Calculated properties

According to r²SCAN+D3(BJ), C₁₄H₁₆Cl₂N₂O₆ in P-1 (+2.4% equibiaxial strain in (100), other strain components zero) has a nearest-neighbor distance averaged over all atoms of 1.161 Å, a distance from carbon to the closest atom in its first coordination shell of 1.087 Å and a longest C bond length in the first coordination shell of 1.515 Å.